Simulation summary

| formula | case | functional | remark | ΔBE(O 1s) relative to the O mean in the defect-free film [eV] |
|---|---|---|---|---|
| amorphous InGaZnO4 of low density (4.75 g/cm³) | O atom (neighbours Ga at 1.81 Å (which has 4 O), Zn at 1.86 Å (3 O), In at 2.44 Å (4 O); 3.69 Å from the defect) at an O vacancy holding one H (charge -1; as H on metal; the missing O was bonded to 2 In and 1 Ga; nearest metals Ga at 1.7 Å, In at 2.6 Å, Ga at 3.2 Å, Zn at 3.3 Å and In at 3.5 Å) | LAK ΔSCF on r2SCAN geometries | not checked against measurements; a learned potential made the glass; it may ionize in a larger cell; metals trap two of the electrons, and in HSE06 such forms are almost never as stable as charge +1; without the cell's charged background, about 0.2 eV higher per unit of positive charge | -0.86 |